Relaxed structures from a DFT study of W(NtBu)2(NMe2)2 adsorbed on chlorinated rutile TiO2(110), with 2.6 terminal Cl and 2.6 bridging Cl per nm²

They can include metastable forms and reference structures, such as a clean host or a free molecule. Learned potentials proposed many of the starting structures, and made any amorphous part.

A slab (C12Cl12H54N4O150Ti72W), relaxed in r2SCAN+rVV10 with the first 108 atoms held:
305
Lattice="17.7045 0 0 0 12.9648 0 0 0 35" pbc="T T F"
H 0.857 6.479 5
H 3.808 6.479 5
H 6.759 6.479 5
H 9.71 6.479 5
H 12.66 6.479 5
H 15.611 6.479 5
H 0.857 12.962 5
H 3.808 12.962 5
H 6.759 12.962 5
H 9.71 12.962 5
H 12.66 12.962 5
H 15.611 12.962 5
H 2.945 4.038 5.433
H 5.896 4.038 5.433
H 8.846 4.038 5.433
H 11.797 4.038 5.433
H 14.748 4.038 5.433
H 17.698 4.038 5.433
O 2.939 6.291 5.391
O 5.889 6.291 5.391
O 8.84 6.291 5.391
O 11.791 6.291 5.391
O 14.742 6.291 5.391
O 17.692 6.291 5.391
H 2.945 10.521 5.433
H 5.896 10.521 5.433
H 8.846 10.521 5.433
H 11.797 10.521 5.433
H 14.748 10.521 5.433
H 17.699 10.521 5.433
O 2.938 12.774 5.391
O 5.889 12.773 5.391
O 8.84 12.773 5.391
O 11.791 12.773 5.391
O 14.742 12.773 5.391
O 17.692 12.774 5.391
O 0 3.241 6.001
O 2.951 3.241 6.001
O 5.902 3.241 6.001
O 8.852 3.241 6.001
O 11.803 3.241 6.001
O 14.754 3.241 6.001
O 0 9.724 6.001
O 2.951 9.724 6.001
O 5.901 9.724 6.001
O 8.852 9.724 6.001
O 11.803 9.724 6.001
O 14.754 9.724 6.001
Ti 0 0 7.27
Ti 2.951 0 7.27
Ti 5.902 0 7.27
Ti 8.852 0 7.27
Ti 11.803 0 7.27
Ti 14.754 0 7.27
O 1.475 1.269 7.27
O 4.426 1.269 7.27
O 7.377 1.269 7.27
O 10.328 1.269 7.27
O 13.278 1.269 7.27
O 16.229 1.269 7.27
Ti 1.475 3.241 7.27
Ti 4.426 3.241 7.27
Ti 7.377 3.241 7.27
Ti 10.328 3.241 7.27
Ti 13.278 3.241 7.27
Ti 16.229 3.241 7.27
O 1.475 5.214 7.27
O 4.426 5.214 7.27
O 7.377 5.214 7.27
O 10.328 5.214 7.27
O 13.278 5.214 7.27
O 16.229 5.214 7.27
Ti 0 6.482 7.27
Ti 2.951 6.482 7.27
Ti 5.902 6.482 7.27
Ti 8.852 6.482 7.27
Ti 11.803 6.482 7.27
Ti 14.754 6.482 7.27
O 1.475 7.751 7.27
O 4.426 7.751 7.27
O 7.377 7.751 7.27
O 10.328 7.751 7.27
O 13.278 7.751 7.27
O 16.229 7.751 7.27
Ti 1.475 9.724 7.27
Ti 4.426 9.724 7.27
Ti 7.377 9.724 7.27
Ti 10.328 9.724 7.27
Ti 13.278 9.724 7.27
Ti 16.229 9.724 7.27
O 1.475 11.696 7.27
O 4.426 11.696 7.27
O 7.377 11.696 7.27
O 10.328 11.696 7.27
O 13.278 11.696 7.27
O 16.229 11.696 7.27
O 0 3.241 8.538
O 2.951 3.241 8.538
O 5.902 3.241 8.538
O 8.852 3.241 8.538
O 11.803 3.241 8.538
O 14.754 3.241 8.538
O 0 9.724 8.538
O 2.951 9.724 8.538
O 5.901 9.724 8.538
O 8.852 9.724 8.538
O 11.803 9.724 8.538
O 14.754 9.724 8.538
O 0.009 6.46 9.284
O 2.965 6.466 9.291
O 5.896 6.468 9.278
O 8.883 6.466 9.272
O 11.832 6.462 9.309
O 14.735 6.457 9.303
O 0.031 12.949 9.271
O 2.982 12.945 9.308
O 5.884 12.94 9.304
O 8.861 12.943 9.286
O 11.814 12.949 9.291
O 14.748 12.951 9.277
Ti 7.386 6.46 10.355
Ti 16.169 6.467 10.442
Ti 16.237 12.941 10.355
Ti 7.314 12.95 10.448
O 1.472 1.963 10.542
O 7.387 1.962 10.533
O 10.334 1.961 10.537
O 13.292 1.963 10.544
O 16.233 1.957 10.529
Ti 0.015 3.238 10.541
Ti 11.805 3.244 10.522
O 1.468 4.49 10.543
O 4.437 4.496 10.533
O 7.383 4.501 10.529
O 10.338 4.492 10.544
O 16.236 4.486 10.547
Ti 1.504 6.48 10.492
Ti 10.446 6.468 10.499
O 1.484 8.442 10.533
O 4.441 8.444 10.546
O 7.381 8.438 10.53
O 10.322 8.445 10.542
O 13.285 8.445 10.546
O 16.238 8.444 10.527
Ti 2.954 9.728 10.521
Ti 8.866 9.721 10.541
Ti 14.758 9.711 10.546
O 1.487 10.974 10.541
O 7.384 10.967 10.549
O 10.318 10.972 10.545
O 13.286 10.978 10.532
O 16.235 10.984 10.527
Ti 1.595 12.95 10.497
Ti 10.354 12.963 10.493
O 4.435 1.964 10.55
Ti 2.965 3.218 10.587
Ti 5.908 3.229 10.553
Ti 8.851 3.227 10.648
Ti 14.758 3.208 10.561
O 13.292 4.482 10.576
Ti 4.346 6.455 10.595
Ti -0.001 9.708 10.636
Ti 5.905 9.69 10.564
Ti 11.815 9.699 10.589
O 4.441 10.964 10.576
Ti 13.196 12.938 10.597
Ti 13.306 6.469 10.732
Ti 4.457 12.952 10.737
O 0.013 6.457 11.78
O 2.954 6.464 11.818
O 5.927 6.472 11.799
O 8.83 6.471 11.782
O 14.794 6.47 11.844
O 8.864 12.941 11.787
O 11.805 12.947 11.818
O 5.942 12.952 11.846
O 14.775 12.956 11.798
O 17.686 12.955 11.777
O 11.793 6.464 11.854
O 2.941 12.944 11.854
O 2.976 3.237 12.503
O 5.912 3.243 12.504
O 8.849 3.239 12.548
O 11.791 3.221 12.509
O -0.001 9.718 12.538
O 2.943 9.705 12.508
O 11.824 9.718 12.503
O 14.756 9.72 12.493
O 14.786 3.219 12.581
O 17.697 3.218 12.568
O 5.936 9.699 12.586
O 8.84 9.696 12.574
Ti 0.015 6.468 13.55
Ti 8.859 6.467 13.548
Ti 0.005 12.95 13.543
Ti 14.755 0.018 13.584
Ti 5.9 6.502 13.583
Ti 8.867 12.951 13.557
Ti 16.256 3.242 13.686
Ti 7.402 9.723 13.695
O 1.452 1.244 13.822
O 7.435 1.244 13.809
O 13.3 1.247 13.845
Ti 7.254 3.244 13.819
Ti 10.385 3.221 13.818
O 1.478 5.215 13.85
O 10.279 5.207 13.824
O 16.277 5.193 13.846
O 1.452 7.719 13.844
O 4.446 7.729 13.84
O 10.304 7.725 13.83
O 16.287 7.728 13.79
Ti 1.533 9.707 13.8
Ti 16.105 9.725 13.797
O 1.423 11.689 13.819
O 4.425 1.217 13.874
O 10.306 1.236 13.851
O 16.238 1.244 13.872
Ti 1.655 3.228 13.851
Ti 13.153 3.258 13.876
O 4.471 5.244 13.892
O 7.376 5.24 13.893
O 13.302 5.209 13.873
O 7.384 7.72 13.898
O 13.281 7.7 13.872
Ti 4.301 9.745 13.89
Ti 10.505 9.71 13.858
O 4.447 11.69 13.884
O 7.422 11.676 13.862
O 10.33 11.697 13.853
O 13.322 11.725 13.888
O 16.23 11.716 13.854
Ti 5.934 0.01 14.034
Ti 4.461 3.223 13.966
Ti 11.789 6.47 14.04
Ti 14.785 6.493 14.003
Ti 13.312 9.708 13.958
Ti 2.934 12.956 14.037
Ti 2.961 6.465 14.055
Ti 11.815 12.945 14.065
O 2.985 3.228 15.034
O 5.919 3.209 15.027
O 11.772 3.236 14.998
O 2.911 9.716 15
O 11.842 9.71 15.032
O 14.774 9.698 15.014
Cl 0.065 3.226 15.647
Cl 17.691 9.696 15.649
Cl 8.854 3.216 15.672
Cl 14.701 3.179 15.66
Cl 5.845 9.641 15.666
Cl 8.92 9.713 15.656
Cl 6.111 0.083 16.245
Cl 15.007 6.559 16.226
Cl 11.8 0.015 16.285
Cl 11.626 6.433 16.253
Cl 2.935 6.513 16.281
Cl 2.738 12.913 16.254
H 15.66 0.654 16.364
H 17.021 12.472 16.49
H 15.361 11.866 16.619
C 16.017 12.709 16.856
H 13.661 8.868 17.248
H 0.301 7.4 17.549
H 1.84 9.292 17.637
H 12.036 9.208 17.859
H 13.266 10.483 17.855
C 13.098 9.414 18.005
H 16.698 2.043 18.23
H 0.329 0.881 18.318
H 14.3 1.247 18.414
C 16.06 12.94 18.371
C 0.081 7.58 18.61
H 13.957 12.488 18.637
C 17.035 1.113 18.693
C 1.513 9.523 18.659
H 16.786 7.213 18.827
H 1.531 10.605 18.787
C 14.657 0.324 18.879
H 13.864 6.916 18.851
N 0.182 8.995 18.908
N 16.522 11.737 19.004
H 0.815 7.008 19.192
H 2.24 9.071 19.345
C 13.539 8.987 19.406
H 12.247 7.249 19.481
C 13.307 7.484 19.596
N 14.943 9.257 19.582
W 16.475 10.114 19.711
H 17.092 1.266 19.772
H 14.672 0.459 19.962
H 12.935 10.848 20.343
H 11.694 9.581 20.375
C 12.764 9.777 20.469
H 13.629 7.171 20.591
H 0.129 12.181 21.427
H 13.087 9.488 21.471
N 16.805 10.364 21.635
H 15.818 8.602 22.201
C 17.507 11.498 22.208
C 16.351 9.436 22.653
H 0.68 11.165 22.775
H 16.853 12.043 22.902
H 17.199 9.043 23.227
H 15.678 9.94 23.36

A slab (C12Cl12H54N4O150Ti72W), relaxed in r2SCAN+rVV10 with the first 108 atoms held:
305
Lattice="17.7045 0 0 0 12.9648 0 0 0 35" pbc="T T F"
H 0.857 6.479 5
H 3.808 6.479 5
H 6.759 6.479 5
H 9.71 6.479 5
H 12.66 6.479 5
H 15.611 6.479 5
H 0.857 12.962 5
H 3.808 12.962 5
H 6.759 12.962 5
H 9.71 12.962 5
H 12.66 12.962 5
H 15.611 12.962 5
H 2.945 4.038 5.433
H 5.896 4.038 5.433
H 8.846 4.038 5.433
H 11.797 4.038 5.433
H 14.748 4.038 5.433
H 17.698 4.038 5.433
O 2.939 6.291 5.391
O 5.889 6.291 5.391
O 8.84 6.291 5.391
O 11.791 6.291 5.391
O 14.742 6.291 5.391
O 17.692 6.291 5.391
H 2.945 10.521 5.433
H 5.896 10.521 5.433
H 8.846 10.521 5.433
H 11.797 10.521 5.433
H 14.748 10.521 5.433
H 17.699 10.521 5.433
O 2.938 12.774 5.391
O 5.889 12.773 5.391
O 8.84 12.773 5.391
O 11.791 12.773 5.391
O 14.742 12.773 5.391
O 17.692 12.774 5.391
O 0 3.241 6.001
O 2.951 3.241 6.001
O 5.902 3.241 6.001
O 8.852 3.241 6.001
O 11.803 3.241 6.001
O 14.754 3.241 6.001
O 0 9.724 6.001
O 2.951 9.724 6.001
O 5.901 9.724 6.001
O 8.852 9.724 6.001
O 11.803 9.724 6.001
O 14.754 9.724 6.001
Ti 0 0 7.27
Ti 2.951 0 7.27
Ti 5.902 0 7.27
Ti 8.852 0 7.27
Ti 11.803 0 7.27
Ti 14.754 0 7.27
O 1.475 1.269 7.27
O 4.426 1.269 7.27
O 7.377 1.269 7.27
O 10.328 1.269 7.27
O 13.278 1.269 7.27
O 16.229 1.269 7.27
Ti 1.475 3.241 7.27
Ti 4.426 3.241 7.27
Ti 7.377 3.241 7.27
Ti 10.328 3.241 7.27
Ti 13.278 3.241 7.27
Ti 16.229 3.241 7.27
O 1.475 5.214 7.27
O 4.426 5.214 7.27
O 7.377 5.214 7.27
O 10.328 5.214 7.27
O 13.278 5.214 7.27
O 16.229 5.214 7.27
Ti 0 6.482 7.27
Ti 2.951 6.482 7.27
Ti 5.902 6.482 7.27
Ti 8.852 6.482 7.27
Ti 11.803 6.482 7.27
Ti 14.754 6.482 7.27
O 1.475 7.751 7.27
O 4.426 7.751 7.27
O 7.377 7.751 7.27
O 10.328 7.751 7.27
O 13.278 7.751 7.27
O 16.229 7.751 7.27
Ti 1.475 9.724 7.27
Ti 4.426 9.724 7.27
Ti 7.377 9.724 7.27
Ti 10.328 9.724 7.27
Ti 13.278 9.724 7.27
Ti 16.229 9.724 7.27
O 1.475 11.696 7.27
O 4.426 11.696 7.27
O 7.377 11.696 7.27
O 10.328 11.696 7.27
O 13.278 11.696 7.27
O 16.229 11.696 7.27
O 0 3.241 8.538
O 2.951 3.241 8.538
O 5.902 3.241 8.538
O 8.852 3.241 8.538
O 11.803 3.241 8.538
O 14.754 3.241 8.538
O 0 9.724 8.538
O 2.951 9.724 8.538
O 5.901 9.724 8.538
O 8.852 9.724 8.538
O 11.803 9.724 8.538
O 14.754 9.724 8.538
O 0.009 6.461 9.286
O 2.962 6.467 9.292
O 5.896 6.468 9.278
O 8.883 6.466 9.271
O 11.834 6.463 9.308
O 14.736 6.458 9.304
O 0.031 12.949 9.272
O 2.98 12.945 9.309
O 5.883 12.94 9.302
O 8.861 12.943 9.283
O 11.817 12.949 9.29
O 14.748 12.95 9.278
Ti 7.385 6.469 10.355
Ti 16.167 6.475 10.447
Ti 7.316 12.956 10.442
Ti 16.238 12.951 10.355
O 1.47 1.962 10.543
O 4.433 1.963 10.546
O 7.386 1.962 10.527
O 10.336 1.96 10.534
O 13.294 1.962 10.545
O 16.233 1.956 10.53
Ti 0.016 3.236 10.541
Ti 5.91 3.239 10.545
Ti 11.809 3.235 10.522
O 1.465 4.489 10.545
O 4.434 4.496 10.531
O 7.383 4.502 10.528
O 10.34 4.491 10.541
O 16.236 4.485 10.549
Ti 1.502 6.473 10.493
Ti 10.448 6.46 10.496
O 1.482 8.443 10.537
O 4.44 8.446 10.544
O 7.381 8.44 10.528
O 10.324 8.446 10.541
O 16.239 8.446 10.533
Ti 2.956 9.716 10.521
Ti 8.869 9.719 10.54
O 1.486 10.975 10.544
O 7.384 10.969 10.546
O 10.32 10.972 10.543
O 13.288 10.979 10.533
O 16.236 10.984 10.529
Ti 1.594 12.941 10.499
Ti 10.357 12.954 10.493
Ti 2.965 3.209 10.588
Ti 8.854 3.226 10.637
Ti 14.759 3.22 10.565
O 13.294 4.481 10.576
Ti 4.345 6.456 10.598
O 13.288 8.447 10.55
Ti 0.001 9.71 10.648
Ti 5.906 9.703 10.561
Ti 11.82 9.692 10.587
Ti 14.763 9.722 10.552
O 4.44 10.964 10.575
Ti 13.199 12.939 10.595
Ti 13.31 6.471 10.737
Ti 4.454 12.954 10.732
O 0.012 6.458 11.787
O 2.953 6.465 11.819
O 5.923 6.474 11.799
O 8.834 6.474 11.776
O 14.795 6.471 11.846
O 8.865 12.941 11.78
O 11.806 12.947 11.818
O 5.942 12.953 11.844
O 14.779 12.954 11.799
O 17.683 12.953 11.782
O 11.793 6.462 11.854
O 2.941 12.947 11.854
O 2.972 3.236 12.503
O 5.904 3.239 12.494
O 8.852 3.236 12.538
O 11.796 3.223 12.509
O 2.939 9.704 12.509
O 11.829 9.72 12.503
O 14.764 9.727 12.504
O 17.702 9.723 12.548
O 14.789 3.218 12.586
O 17.692 3.214 12.574
O 5.934 9.702 12.58
O 8.845 9.701 12.567
Ti 8.858 6.468 13.542
Ti 0.007 12.949 13.548
Ti 8.868 12.951 13.55
Ti 14.752 0.021 13.583
Ti 0.015 6.469 13.557
Ti 5.904 6.501 13.586
Ti 16.255 3.241 13.696
Ti 7.404 9.725 13.686
O 1.452 1.243 13.829
O 7.435 1.246 13.79
O 10.304 1.237 13.844
O 13.297 1.247 13.841
Ti 7.253 3.243 13.796
Ti 10.386 3.224 13.802
O 10.276 5.207 13.818
O 4.449 7.73 13.846
O 10.305 7.727 13.822
O 16.288 7.727 13.809
Ti 1.533 9.704 13.818
Ti 16.106 9.727 13.819
O 1.427 11.691 13.825
O 7.425 11.677 13.846
O 10.33 11.699 13.849
O 4.43 1.218 13.872
O 16.237 1.238 13.898
Ti 1.653 3.229 13.856
Ti 13.153 3.264 13.889
O 1.478 5.215 13.852
O 4.471 5.244 13.89
O 7.378 5.234 13.854
O 13.3 5.209 13.883
O 16.275 5.194 13.862
O 1.454 7.718 13.85
O 7.386 7.727 13.871
O 13.277 7.7 13.874
Ti 4.3 9.742 13.875
Ti 10.508 9.712 13.851
O 4.45 11.692 13.874
O 13.323 11.727 13.894
O 16.228 11.723 13.893
Ti 5.933 0.011 14.004
Ti 4.46 3.226 13.958
Ti 11.786 6.474 14.037
Ti 14.787 6.494 14.034
Ti 13.313 9.706 13.966
Ti 2.936 12.954 14.04
Ti 2.964 6.464 14.064
Ti 11.814 12.948 14.056
O 2.989 3.228 15.032
O 5.922 3.216 15.014
O 11.763 3.235 15
O 2.921 9.719 14.998
O 11.837 9.711 15.033
O 14.771 9.692 15.026
Cl 8.917 9.712 15.646
Cl 0.068 3.231 15.655
Cl 8.839 3.216 15.65
Cl 14.698 3.159 15.666
Cl 0.002 9.698 15.672
Cl 5.849 9.664 15.66
Cl 6.156 0.078 16.228
Cl 14.964 6.566 16.245
Cl 11.782 0.034 16.282
Cl 11.59 6.43 16.253
Cl 2.944 6.498 16.285
H 6.75 7.137 16.339
Cl 2.774 12.918 16.253
H 8.117 5.998 16.479
H 6.461 5.385 16.621
C 7.112 6.236 16.843
H 4.812 2.401 17.24
H 9.144 0.958 17.585
H 10.668 2.856 17.668
H 3.178 2.751 17.821
H 4.411 4.023 17.824
C 4.238 2.957 17.982
H 7.794 8.558 18.186
H 9.132 7.398 18.282
C 7.159 6.491 18.355
H 5.397 7.76 18.381
C 8.912 1.145 18.642
H 5.058 6.041 18.642
C 10.333 3.096 18.685
C 8.134 7.634 18.658
H 10.344 4.179 18.803
H 4.989 0.467 18.862
H 7.911 0.775 18.852
N 9.003 2.563 18.931
C 5.758 6.848 18.863
N 7.625 5.297 19.003
H 9.642 0.58 19.238
C 4.655 2.543 19.394
H 11.059 2.654 19.381
H 3.362 0.806 19.462
C 4.42 1.042 19.593
N 6.057 2.816 19.589
W 7.584 3.679 19.722
H 8.195 7.798 19.736
H 5.779 7.005 19.943
H 2.794 3.145 20.324
H 4.035 4.412 20.303
C 3.862 3.343 20.435
H 4.725 0.736 20.596
H 4.166 3.063 21.446
H 8.973 5.732 21.416
N 7.903 3.943 21.647
H 6.871 2.213 22.234
C 8.626 5.069 22.206
C 7.419 3.042 22.676
H 9.493 4.725 22.785
H 7.981 5.64 22.887
H 8.254 2.64 23.264
H 6.752 3.574 23.368

A slab (C12Cl12H54N4O150Ti72W), relaxed in r2SCAN+rVV10 with the first 108 atoms held:
305
Lattice="17.7045 0 0 0 12.9648 0 0 0 35" pbc="T T F"
H 0.857 6.479 5
H 3.808 6.479 5
H 6.759 6.479 5
H 9.71 6.479 5
H 12.66 6.479 5
H 15.611 6.479 5
H 0.857 12.962 5
H 3.808 12.962 5
H 6.759 12.962 5
H 9.71 12.962 5
H 12.66 12.962 5
H 15.611 12.962 5
H 2.945 4.038 5.433
H 5.896 4.038 5.433
H 8.846 4.038 5.433
H 11.797 4.038 5.433
H 14.748 4.038 5.433
H 17.698 4.038 5.433
O 2.939 6.291 5.391
O 5.889 6.291 5.391
O 8.84 6.291 5.391
O 11.791 6.291 5.391
O 14.742 6.291 5.391
O 17.692 6.291 5.391
H 2.945 10.521 5.433
H 5.896 10.521 5.433
H 8.846 10.521 5.433
H 11.797 10.521 5.433
H 14.748 10.521 5.433
H 17.699 10.521 5.433
O 2.938 12.774 5.391
O 5.889 12.773 5.391
O 8.84 12.773 5.391
O 11.791 12.773 5.391
O 14.742 12.773 5.391
O 17.692 12.774 5.391
O 0 3.241 6.001
O 2.951 3.241 6.001
O 5.902 3.241 6.001
O 8.852 3.241 6.001
O 11.803 3.241 6.001
O 14.754 3.241 6.001
O 0 9.724 6.001
O 2.951 9.724 6.001
O 5.901 9.724 6.001
O 8.852 9.724 6.001
O 11.803 9.724 6.001
O 14.754 9.724 6.001
Ti 0 0 7.27
Ti 2.951 0 7.27
Ti 5.902 0 7.27
Ti 8.852 0 7.27
Ti 11.803 0 7.27
Ti 14.754 0 7.27
O 1.475 1.269 7.27
O 4.426 1.269 7.27
O 7.377 1.269 7.27
O 10.328 1.269 7.27
O 13.278 1.269 7.27
O 16.229 1.269 7.27
Ti 1.475 3.241 7.27
Ti 4.426 3.241 7.27
Ti 7.377 3.241 7.27
Ti 10.328 3.241 7.27
Ti 13.278 3.241 7.27
Ti 16.229 3.241 7.27
O 1.475 5.214 7.27
O 4.426 5.214 7.27
O 7.377 5.214 7.27
O 10.328 5.214 7.27
O 13.278 5.214 7.27
O 16.229 5.214 7.27
Ti 0 6.482 7.27
Ti 2.951 6.482 7.27
Ti 5.902 6.482 7.27
Ti 8.852 6.482 7.27
Ti 11.803 6.482 7.27
Ti 14.754 6.482 7.27
O 1.475 7.751 7.27
O 4.426 7.751 7.27
O 7.377 7.751 7.27
O 10.328 7.751 7.27
O 13.278 7.751 7.27
O 16.229 7.751 7.27
Ti 1.475 9.724 7.27
Ti 4.426 9.724 7.27
Ti 7.377 9.724 7.27
Ti 10.328 9.724 7.27
Ti 13.278 9.724 7.27
Ti 16.229 9.724 7.27
O 1.475 11.696 7.27
O 4.426 11.696 7.27
O 7.377 11.696 7.27
O 10.328 11.696 7.27
O 13.278 11.696 7.27
O 16.229 11.696 7.27
O 0 3.241 8.538
O 2.951 3.241 8.538
O 5.902 3.241 8.538
O 8.852 3.241 8.538
O 11.803 3.241 8.538
O 14.754 3.241 8.538
O 0 9.724 8.538
O 2.951 9.724 8.538
O 5.901 9.724 8.538
O 8.852 9.724 8.538
O 11.803 9.724 8.538
O 14.754 9.724 8.538
O 0.009 6.46 9.285
O 2.963 6.466 9.291
O 5.896 6.467 9.278
O 8.884 6.465 9.272
O 11.832 6.462 9.309
O 14.735 6.457 9.304
O 0.031 12.949 9.271
O 2.982 12.946 9.308
O 5.883 12.94 9.303
O 8.861 12.943 9.284
O 11.816 12.948 9.291
O 14.747 12.95 9.278
Ti 7.385 6.462 10.354
Ti 16.168 6.469 10.445
Ti 16.237 12.945 10.356
Ti 7.311 12.951 10.449
O 1.471 1.963 10.542
O 7.386 1.962 10.532
O 10.335 1.96 10.536
O 13.292 1.962 10.545
O 16.233 1.956 10.529
Ti 0.015 3.24 10.541
Ti 11.806 3.24 10.523
O 1.467 4.489 10.543
O 4.436 4.496 10.533
O 7.384 4.5 10.529
O 10.339 4.491 10.545
O 16.235 4.485 10.547
Ti 1.503 6.48 10.494
Ti 10.447 6.464 10.498
O 1.482 8.443 10.536
O 4.44 8.444 10.544
O 7.38 8.438 10.527
O 10.322 8.444 10.54
O 13.286 8.445 10.546
O 16.24 8.444 10.528
Ti 2.953 9.725 10.521
Ti 8.865 9.72 10.54
Ti 14.761 9.712 10.546
O 1.486 10.974 10.543
O 7.384 10.967 10.548
O 10.319 10.972 10.545
O 13.288 10.978 10.534
O 16.235 10.984 10.528
Ti 1.594 12.949 10.495
Ti 10.351 12.96 10.486
O 4.435 1.964 10.55
Ti 2.965 3.216 10.587
Ti 5.909 3.231 10.551
Ti 8.851 3.227 10.648
Ti 14.757 3.211 10.562
O 13.292 4.481 10.577
Ti 4.344 6.455 10.596
Ti -0.001 9.71 10.643
Ti 5.904 9.692 10.559
Ti 11.816 9.695 10.581
O 4.44 10.963 10.576
Ti 13.201 12.936 10.596
Ti 13.31 6.468 10.736
Ti 4.455 12.952 10.735
O 0.011 6.457 11.785
O 2.953 6.464 11.816
O 5.926 6.471 11.798
O 8.83 6.468 11.782
O 14.794 6.47 11.847
O 8.863 12.944 11.782
O 11.806 12.947 11.819
O 5.942 12.952 11.844
O 14.779 12.96 11.799
O 17.686 12.952 11.775
O 11.792 6.463 11.856
O 2.94 12.945 11.853
O 2.976 3.237 12.503
O 5.912 3.245 12.504
O 8.85 3.239 12.549
O 11.791 3.221 12.512
O 2.94 9.704 12.509
O 11.826 9.712 12.498
O 14.766 9.715 12.497
O 17.701 9.719 12.545
O 14.787 3.22 12.583
O 17.694 3.223 12.569
O 5.933 9.698 12.582
O 8.838 9.692 12.569
Ti 8.858 6.464 13.547
Ti 0.008 12.945 13.541
Ti 14.758 0.018 13.588
Ti 0.016 6.466 13.555
Ti 5.898 6.503 13.582
Ti 8.865 12.95 13.552
Ti 16.255 3.238 13.69
Ti 7.398 9.723 13.689
O 1.45 1.245 13.819
O 7.433 1.244 13.806
O 10.305 1.232 13.848
O 13.303 1.244 13.846
Ti 7.253 3.245 13.819
Ti 10.386 3.219 13.818
O 10.279 5.205 13.828
O 1.452 7.719 13.847
O 4.445 7.728 13.842
O 10.301 7.726 13.822
O 16.286 7.728 13.807
Ti 1.536 9.703 13.809
Ti 10.503 9.705 13.842
Ti 16.107 9.722 13.81
O 1.427 11.689 13.82
O 10.322 11.689 13.828
O 4.428 1.218 13.871
O 16.242 1.244 13.874
Ti 1.654 3.229 13.851
Ti 13.153 3.255 13.882
O 1.476 5.215 13.852
O 4.47 5.244 13.894
O 7.375 5.239 13.895
O 13.298 5.21 13.883
O 16.274 5.197 13.862
O 7.384 7.719 13.895
O 13.28 7.7 13.87
Ti 4.301 9.747 13.885
Ti 13.313 9.707 13.948
O 4.448 11.692 13.882
O 7.421 11.675 13.856
O 13.329 11.718 13.86
O 16.232 11.716 13.865
Ti 5.934 0.012 14.034
Ti 4.46 3.225 13.966
Ti 11.79 6.47 14.035
Ti 14.787 6.492 14.028
Ti 11.814 12.933 14.017
Ti 2.935 12.958 14.037
Ti 2.962 6.465 14.069
O 2.985 3.227 15.033
O 5.919 3.209 15.026
O 11.772 3.227 15.003
O 2.916 9.718 14.998
O 11.84 9.713 15.027
O 14.767 9.701 15.02
Cl 8.915 9.713 15.646
Cl 0.065 3.224 15.65
Cl 8.855 3.209 15.677
Cl 14.7 3.184 15.66
Cl 5.848 9.642 15.66
Cl 17.703 9.701 15.671
Cl 6.122 0.083 16.245
Cl 14.967 6.584 16.247
Cl 2.746 12.932 16.25
Cl 11.806 12.898 16.242
Cl 2.931 6.509 16.283
Cl 11.606 6.461 16.255
H 16.627 0.274 16.371
H 14.853 0.36 16.532
H 15.682 11.745 16.629
C 15.756 12.806 16.875
H 13.198 9.309 17.18
H 10.959 10.116 17.386
H 12.229 2.202 17.763
H 9.971 0.991 18.034
H 16.862 1.978 18.251
C 13.34 9.429 18.26
H 0.361 12.686 18.348
C 15.916 0.031 18.391
H 15.095 2.033 18.391
H 14.389 9.65 18.451
C 11.087 10.242 18.467
H 17.127 11.209 18.63
C 15.995 1.521 18.732
H 11.544 3.55 18.68
H 13.083 8.471 18.73
C 12.083 2.604 18.767
N 12.483 10.491 18.763
H 10.466 11.069 18.804
H 10.75 9.313 18.947
C 17.189 12.276 18.854
C 9.9 1.385 19.048
H 9.345 2.324 19.013
N 14.788 12.399 19.041
H 13.061 2.802 19.21
C 11.297 1.62 19.637
N 11.977 0.354 19.725
H 9.342 0.673 19.661
W 13.2 12.044 19.732
H 16.083 1.653 19.812
H 17.321 12.4 19.931
H 10.658 3.144 21.039
C 11.166 2.178 21.061
H 15.513 10.989 21.334
H 12.153 2.312 21.507
N 13.521 11.582 21.619
H 10.589 1.497 21.688
C 14.774 11.058 22.129
H 11.59 12.098 22.253
H 14.629 10.061 22.564
C 12.517 11.699 22.659
H 15.168 11.709 22.921
H 12.313 10.721 23.112
H 12.867 12.367 23.457
